DFT results

According to r2SCAN shifted to the HSE06 gap, Ti₂ON₂ (P1) has a calculated absorption onset energy minus bandgap of 0.34 eV, a direct absorption onset at α = 10 μm⁻¹ of 2.98 eV, an absorption coefficient at 589 nm from direct transitions of 0.16 per μm and a limiting efficiency of a 0.5-micrometre-thick solar cell based on the direct absorption spectrum of 13.8 %.
At the r2SCAN shifted to the HSE06 gap level, Ga₃Cs₂ (I4/mmm) shows a calculated absorption onset energy minus bandgap of 0.82 eV, a direct absorption onset at α = 10 μm⁻¹ of 1.24 eV, an absorption coefficient at 589 nm from direct transitions of 58 per μm and a limiting efficiency of a 0.5-micrometre-thick solar cell based on the direct absorption spectrum of 0.5 %.
According to r2SCAN+rVV10 shifted to the HSE06 gap, PdSe₆Cl₂ (P2₁/c) has a calculated absorption onset energy minus bandgap of 0.15 eV, a direct absorption onset at α = 10 μm⁻¹ of 2.58 eV, an absorption coefficient at 589 nm from direct transitions of 1.2 per μm and a limiting efficiency of a 0.5-micrometre-thick solar cell based on the direct absorption spectrum of 19.6 %.
According to r2SCAN shifted to the HSE06 gap + spin-orbit coupling, PbHg2S2I2 (P4/mbm) has a calculated absorption onset energy minus bandgap of 0.32 eV, a direct absorption onset at α = 10 μm⁻¹ of 2.68 eV, an absorption coefficient at 589 nm from direct transitions of 0.39 per μm and a limiting efficiency of a 0.5-micrometre-thick solar cell based on the direct absorption spectrum of 16.3 %.
At the r2SCAN shifted to the HSE06 gap level, IrBiCa₂O₈ (Cmmm) shows a calculated absorption onset energy minus bandgap of 0.31 eV, a direct absorption onset at α = 10 μm⁻¹ of 1.63 eV and a limiting efficiency of a 0.5-micrometre-thick solar cell based on the direct absorption spectrum of 23.6 %.
According to r2SCAN+rVV10 shifted to the HSE06 gap, ErTlS₂ (R3̄m) (remark: 4f levels left out) has a calculated absorption onset energy minus bandgap of 1.35 eV, a direct absorption onset at α = 10 μm⁻¹ of 3.68 eV, an absorption coefficient at 589 nm from direct transitions of 0.00 per μm and a limiting efficiency of a 0.5-micrometre-thick solar cell based on the direct absorption spectrum of 1.3 %.
According to r2SCAN+rVV10 shifted to the HSE06 gap, UCuRbSe₃ (Cmcm) has a calculated absorption onset energy minus bandgap of 0.25 eV, a direct absorption onset at α = 10 μm⁻¹ of 2.44 eV, an absorption coefficient at 589 nm from direct transitions of 0.00 per μm and a limiting efficiency of a 0.5-micrometre-thick solar cell based on the direct absorption spectrum of 14.1 %.
At the r2SCAN shifted to the HSE06 gap level, IrSbSe (P2₁/c) shows a calculated absorption onset energy minus bandgap of 0.81 eV, a direct absorption onset at α = 10 μm⁻¹ of 2.21 eV, an absorption coefficient at 589 nm from direct transitions of 5.4 per μm and a limiting efficiency of a 0.5-micrometre-thick solar cell based on the direct absorption spectrum of 12.9 %.
At the r2SCAN shifted to the HSE06 gap level, V₄Ag₃O₁₂ (P1) shows a calculated absorption onset energy minus bandgap of 0.00 eV, a direct absorption onset at α = 10 μm⁻¹ of 0.86 eV, an absorption coefficient at 589 nm from direct transitions of 4.2 per μm and a limiting efficiency of a 0.5-micrometre-thick solar cell based on the direct absorption spectrum of 25.9 %.
At the r2SCAN shifted to the HSE06 gap + spin-orbit coupling level, Tl6AtBr5 (C2/m) shows a calculated absorption onset energy minus bandgap of 0.14 eV, a direct absorption onset at α = 10 μm⁻¹ of 2.84 eV, an absorption coefficient at 589 nm from direct transitions of 0.52 per μm and a limiting efficiency of a 0.5-micrometre-thick solar cell based on the direct absorption spectrum of 18.1 %.
At the r2SCAN+rVV10 shifted to the HSE06 gap level, platinum(IV) bromide (P2/c) shows a calculated absorption onset energy minus bandgap of 0.19 eV, a direct absorption onset at α = 10 μm⁻¹ of 2.15 eV, an absorption coefficient at 589 nm from direct transitions of 7.5 per μm and a limiting efficiency of a 0.5-micrometre-thick solar cell based on the direct absorption spectrum of 20.5 %.
According to r2SCAN+rVV10 shifted to the HSE06 gap, BiPbTlS₃ (P2₁/m) has a calculated absorption onset energy minus bandgap of 0.21 eV, a direct absorption onset at α = 10 μm⁻¹ of 2.08 eV, an absorption coefficient at 589 nm from direct transitions of 10 per μm and a limiting efficiency of a 0.5-micrometre-thick solar cell based on the direct absorption spectrum of 26.5 %.
According to r2SCAN shifted to the HSE06 gap + spin-orbit coupling, BiLaTl₂Se₄ (P2/m) has a calculated absorption onset energy minus bandgap of 0.70 eV, a direct absorption onset at α = 10 μm⁻¹ of 1.70 eV, an absorption coefficient at 589 nm from direct transitions of 26 per μm and a limiting efficiency of a 0.5-micrometre-thick solar cell based on the direct absorption spectrum of 4.4 %.
At the r2SCAN+U shifted to the HSE06 gap level, TiNiCa₂O₆ (R3̄) shows a calculated absorption onset energy minus bandgap of 0.16 eV, a direct absorption onset at α = 10 μm⁻¹ of 2.34 eV, an absorption coefficient at 589 nm from direct transitions of 0.044 per μm and a limiting efficiency of a 0.5-micrometre-thick solar cell based on the direct absorption spectrum of 17.5 %.
At the r2SCAN+rVV10 shifted to the HSE06 gap level, C₁₄H₉CuN₆S (P1̄) shows a calculated absorption onset energy minus bandgap of 0.44 eV, a direct absorption onset at α = 10 μm⁻¹ of 3.22 eV, an absorption coefficient at 589 nm from direct transitions of 1.5 per μm and a limiting efficiency of a 0.5-micrometre-thick solar cell based on the direct absorption spectrum of 18.1 %.
According to r2SCAN shifted to the HSE06 gap, ZnBaSbH (P3m1) has a calculated absorption onset energy minus bandgap of 0.34 eV, a direct absorption onset at α = 10 μm⁻¹ of 2.14 eV, an absorption coefficient at 589 nm from direct transitions of 5.8 per μm and a limiting efficiency of a 0.5-micrometre-thick solar cell based on the direct absorption spectrum of 18.1 %.
At the r2SCAN+rVV10 shifted to the HSE06 gap level, MgCaSrAsP (Cmc2₁) shows a calculated absorption onset energy minus bandgap of 0.39 eV, a direct absorption onset at α = 10 μm⁻¹ of 2.84 eV, an absorption coefficient at 589 nm from direct transitions of 0.68 per μm and a limiting efficiency of a 0.5-micrometre-thick solar cell based on the direct absorption spectrum of 16.2 %.
At the r2SCAN+rVV10 shifted to the HSE06 gap level, K3CeTm3S8 (R-3m) (remark: 4f levels left out) shows a calculated absorption onset energy minus bandgap of 0.36 eV, a direct absorption onset at α = 10 μm⁻¹ of 3.16 eV, an absorption coefficient at 589 nm from direct transitions of 0.00 per μm and a limiting efficiency of a 0.5-micrometre-thick solar cell based on the direct absorption spectrum of 6.5 %.
According to r2SCAN shifted to the HSE06 gap, In₅FrS₈ (C2/m) has a calculated absorption onset energy minus bandgap of 0.35 eV, a direct absorption onset at α = 10 μm⁻¹ of 2.90 eV, an absorption coefficient at 589 nm from direct transitions of 0.00 per μm and a limiting efficiency of a 0.5-micrometre-thick solar cell based on the direct absorption spectrum of 9.7 %.
At the r2SCAN+U shifted to the HSE06 gap level, Ce₂RbBr₆ (C2/c) shows a calculated absorption onset energy minus bandgap of 0.00 eV, a direct absorption onset at α = 10 μm⁻¹ of 0.95 eV, an absorption coefficient at 589 nm from direct transitions of 1.9 per μm and a limiting efficiency of a 0.5-micrometre-thick solar cell based on the direct absorption spectrum of 21.7 %.
According to r2SCAN+rVV10 shifted to the HSE06 gap, Sn₃KBr₇ (C2/m) has a calculated absorption onset energy minus bandgap of 0.26 eV, a direct absorption onset at α = 10 μm⁻¹ of 3.03 eV, an absorption coefficient at 589 nm from direct transitions of 0.00 per μm and a limiting efficiency of a 0.5-micrometre-thick solar cell based on the direct absorption spectrum of 7.0 %.
At the r2SCAN+U shifted to the HSE06 gap level, Fe₇Ca₃Si₆O₂₄ (P1) shows a calculated absorption onset energy minus bandgap of 0.30 eV, a direct absorption onset at α = 10 μm⁻¹ of 4.04 eV, an absorption coefficient at 589 nm from direct transitions of 0.00 per μm and a limiting efficiency of a 0.5-micrometre-thick solar cell based on the direct absorption spectrum of 4.5 %.
According to r2SCAN shifted to the HSE06 gap, Mg2InUS6 (R3) has a calculated absorption onset energy minus bandgap of 0.81 eV, a direct absorption onset at α = 10 μm⁻¹ of 3.38 eV, an absorption coefficient at 589 nm from direct transitions of 0.00 per μm and a limiting efficiency of a 0.5-micrometre-thick solar cell based on the direct absorption spectrum of 5.4 %.
At the r2SCAN shifted to the HSE06 gap level, AgCuF5 (P-1) shows a calculated absorption onset energy minus bandgap of 0.10 eV, a direct absorption onset at α = 10 μm⁻¹ of 2.24 eV, an absorption coefficient at 589 nm from direct transitions of 0.00 per μm and a limiting efficiency of a 0.5-micrometre-thick solar cell based on the direct absorption spectrum of 18.3 %.
According to r2SCAN+rVV10 shifted to the HSE06 gap, Pb3Sb2Te2S4 (R-3m) has a calculated absorption onset energy minus bandgap of 0.55 eV, a direct absorption onset at α = 10 μm⁻¹ of 1.64 eV, an absorption coefficient at 589 nm from direct transitions of 28 per μm and a limiting efficiency of a 0.5-micrometre-thick solar cell based on the direct absorption spectrum of 14.5 %.
According to r2SCAN+rVV10 shifted to the HSE06 gap, NpLa₃K₄Se₈ (R3̄m) has a calculated absorption onset energy minus bandgap of 0.10 eV, a direct absorption onset at α = 10 μm⁻¹ of 3.87 eV, an absorption coefficient at 589 nm from direct transitions of 0.62 per μm and a limiting efficiency of a 0.5-micrometre-thick solar cell based on the direct absorption spectrum of 18.7 %.
According to r2SCAN+U shifted to the HSE06 gap, La5CoRe3O16 (P-1) has a calculated absorption onset energy minus bandgap of 0.14 eV, a direct absorption onset at α = 10 μm⁻¹ of 2.12 eV, an absorption coefficient at 589 nm from direct transitions of 8.1 per μm and a limiting efficiency of a 0.5-micrometre-thick solar cell based on the direct absorption spectrum of 26.9 %.
According to r2SCAN+rVV10 shifted to the HSE06 gap, GaCsTe₂ (C2/c) has a calculated absorption onset energy minus bandgap of 0.18 eV, a direct absorption onset at α = 10 μm⁻¹ of 2.91 eV, an absorption coefficient at 589 nm from direct transitions of 0.00 per μm and a limiting efficiency of a 0.5-micrometre-thick solar cell based on the direct absorption spectrum of 12.2 %.
At the r2SCAN+rVV10 shifted to the HSE06 gap level, UIn₂KCl₈ (P2/m) shows a calculated absorption onset energy minus bandgap of 0.01 eV, a direct absorption onset at α = 10 μm⁻¹ of 1.31 eV, an absorption coefficient at 589 nm from direct transitions of 7.9 per μm and a limiting efficiency of a 0.5-micrometre-thick solar cell based on the direct absorption spectrum of 31.7 %.
At the r2SCAN+rVV10 shifted to the HSE06 gap level, thallium oxychloride (Pmmn) shows a calculated absorption onset energy minus bandgap of 0.65 eV, a direct absorption onset at α = 10 μm⁻¹ of 2.95 eV, an absorption coefficient at 589 nm from direct transitions of 0.00 per μm and a limiting efficiency of a 0.5-micrometre-thick solar cell based on the direct absorption spectrum of 9.6 %.
According to r2SCAN shifted to the HSE06 gap, RuAg₆F₁₂ (R3̄) has a calculated absorption onset energy minus bandgap of 0.02 eV, a direct absorption onset at α = 10 μm⁻¹ of 0.21 eV, an absorption coefficient at 589 nm from direct transitions of 6.6 per μm and a limiting efficiency of a 0.5-micrometre-thick solar cell based on the direct absorption spectrum of 1.0 %.
According to r2SCAN+U shifted to the HSE06 gap, Mn₃MgCuO₈ (C2/m) has a calculated absorption onset energy minus bandgap of 0.51 eV, a direct absorption onset at α = 10 μm⁻¹ of 3.14 eV, an absorption coefficient at 589 nm from direct transitions of 0.00 per μm and a limiting efficiency of a 0.5-micrometre-thick solar cell based on the direct absorption spectrum of 3.1 %.